Simulation summary

CsAg3Se2 (space group C2/m) was studied in r²SCAN+rVV10, where its bulk modulus B equals 36 GPa.
Within r²SCAN+U, Ca3Ni3(AsO4)4 (space group P2_1/c) is found to have a bulk modulus B of 64 GPa.
Within r²SCAN, Zr2Cd (space group I4/mmm) is found to have a bulk modulus B of 86 GPa.
Ag3TeS (space group P-3) was studied in r²SCAN+rVV10, where its bulk modulus B equals 68 GPa.
Ir4ZnGa3 (space group P4/mmm) was studied in r²SCAN, where its bulk modulus B equals 247 GPa.
Dy11S16 (space group P21212) was studied in r²SCAN, where its bulk modulus B equals 70 GPa.
Within r²SCAN, YNi9Zn2 (space group P4/mbm) is found to have a bulk modulus B of 164 GPa.
Lu2Au2Sn (space group P4/mbm) was studied in r²SCAN, where its bulk modulus B equals 99 GPa.